{"formula": "TcMnB", "sg": "P6_222, #180", "xc": "r2SCAN", "ΔEf [eV per atom]": -0.4}
{"formula": "Pb3InTe4", "sg": "Fm-3m, #225", "xc": "r²SCAN+rVV10", "volume [Å³ per atom]": 33}
{"formula": "BaGeN2", "sg": "Cmce, #64", "xc": "r²SCAN+rVV10", "volume [Å³ per atom]": 16}
{"formula": "Ca2AuBi", "sg": "Amm2, #38", "xc": "r²SCAN+rVV10", "volume [Å³ per atom]": 28}
{"formula": "BaAu2As2", "sg": "I4/mmm, #139", "xc": "r2SCAN", "crystallographic density Dx [g cm⁻³]": 9.64, "energy relative to competing phases [meV per atom]": 108, "atomisation energy per atom [eV per atom]": 3.49, "DOS at EF [per eV per atom]": 0.21}
{"formula": "MnVI6", "sg": "Fdd2", "xc": "r²SCAN+rVV10", "largest local moment [μ_B]": 4.13, "saturation magnetisation μ_0M_s [T]": 0.25, "abs((N_↑ − N_↓)/(N_↑ + N_↓)) at EF [%]": 100, "E(lowest non-FM order) − E(FM) [meV per magnetic atom]": 7}
{"formula": "Rb2O2", "sg": "P62", "measured": "Rb2O2 (Immm): formation enthalpy -472 kJ/mol (298 K)", "xc": "r2SCAN", "ΔEf [eV per atom]": -1.1}
{"formula": "sodium ferrite (NaFeO2)", "sg": "Pna2_1, #33", "case": "transition: Néel", "measured": "Néel temperature 723 K (β, orthorhombic)", "xc": "PBE force theorem, Monte Carlo", "AFM transition temperature T_N from force-theorem Jij [K]": 1473}
{"formula": "CoAu2Ga6", "sg": "I4/mmm, #139", "xc": "r2SCAN", "crystallographic density Dx [g cm⁻³]": 9.27, "energy relative to competing phases [meV per atom]": 31, "atomisation energy per atom [eV per atom]": 3.36, "DOS at EF [per eV per atom]": 0.41}
{"formula": "Eu2CoGa7", "sg": "Amm2, #38", "xc": "PBE", "ΔEf [eV per atom]": -0.4}
{"formula": "ReCoB", "sg": "Pnma, #62", "xc": "PBE", "shear modulus [GPa]": 128.9, "E-modulus [GPa]": 344}
{"formula": "CaCu5-type GdCo5", "xc": "r2SCAN", "ΔEf [eV per atom]": -0.1}
{"formula": "BaReF6", "sg": "R-3m", "xc": "r2SCAN", "bulk elastic modulus [GPa]": 58}
{"formula": "PdS2Cl6", "sg": "P-1, #2", "xc": "r²SCAN+rVV10", "volume [Å³ per atom]": 25}
{"formula": "NaAs2F7", "sg": "Pnnm, #58", "xc": "r²SCAN+rVV10", "ΔEf [eV per atom]": -2.4}
{"formula": "ZnScInS4", "sg": "Imma, #74", "xc": "r2SCAN", "computed lowest direct bandgap [eV]": 1.67}